DFT results

DFT-r2SCAN predicts that B incorporated on the N sublattice (site 1 of 2) in monoclinic ZrY₅N₆ (space group C2/m, monoclinic) (1 in 18) has an energy of substitution of 4.7 eV.
EV93 predicts that tetragonal SnScBa (space group P4/nmm, tetragonal) has a N(E) within ~0.2 eV of E_F of 1.208 states/eV per atom.
HSEsol gives the neutral Cu vacancy (site 1 of 2) in rhombohedral Cu₄Pt₃ (space group R3, rhombohedral) (28-atom cell) a N(E) within ~0.4 eV of E_F of 0.473 states/eV per atom.
DFT-r2SCAN gives monoclinic AlCuAg₂ (space group C2/m, monoclinic) a volume of 15 A^3/atom.
DFT-PBEsol gives the tetragonal AlFe₂ (100) surface (space group I4/mmm, tetragonal) (4.3 Å film) a magnetic moment of 1.7 μB per atom.
DFT-HSE06 predicts that the monoclinic In₂PSb (010) surface (space group P2₁/m, monoclinic) (11.0 Å film) has a N(E) within ~0.2 eV of E_F of 0.300 states/eV per atom.
DFT-HSE06 gives a neutral Ga self-interstitial in monoclinic GaInScN₃ (space group Cm, monoclinic) (36-atom cell, from the pure elements) (remark: doubtful: it includes the strain energy of another functional's geometry) a formation energy E_f of 4.9 eV.
r2SCAN+rVV10 predicts that Pd substituting for Ni in ZrNi4In (space group F-43m) (1 in 16) has an energy of substitution of -0.1 eV.
DFT-HSE06 gives the (11-20) surface of Cd2Zn3Se5 (space group R3m) (8.2 Å film) an EA of 3.8 eV.
DFT-r2SCAN gives the tetragonal GaAg₂BO₄ (100) surface (space group I4̄, tetragonal) (9.7 Å film) an ionisation energy of 5.6 eV.
r2SCAN+SOC gives Sc incorporated on the Ca sublattice in tetragonal GaNi₃Ca₂Si₄ (space group P4̄m2, tetragonal) (1 in 8) (remark: doubtful: it includes the strain energy of another functional's geometry) an energy of substitution of -0.6 eV.
PBEsol+SOC gives the tetragonal VZrGe (001) surface (space group I4/mmm, tetragonal) (7.2 Å film) a work function Φ of 3.2 eV.
Stillinger-Weber (force field) gives tetragonal Zn₄SeSTe₂ (space group I4̄, tetragonal) a polycrystalline shear wave velocity of 2.524 km s⁻¹ and a θ_D from the mean sound velocity of 288.4 K.
DFT-HSE06 gives the trigonal PdRhIr (101̄0) surface (space group P3̄m1, trigonal) (4.7 Å film) a calculated energy band gap of 0.0 eV.
EAM (force field) gives rhombohedral Al₂CoTi (space group R3̄m, rhombohedral) (remark: doubtful: the cell is unstable against strain in DFT) a G_Hill of 36.76 GPa, a Young's modulus E in the Hill approximation of 96.38 GPa, a C11 of 168.0 GPa, a C12 of 71.37 GPa, a C13 of 46.13 GPa and a C33 of 119.6 GPa.
r2SCAN+D3(BJ) predicts that Cl substituting for S (site 2 of 3) in Hf3Sn2S3Se7 (space group P3m1) (1 in 9) has an energy of substitution of 0.2 eV.